When SrAg9Zn2 [I4_1/amd] is calculated with r2SCAN, the CIE 1976 lightness is 95, the CIE a* is 0.00, the colour coordinate b* is 3 and the CIE 1976 a,b chroma is 3.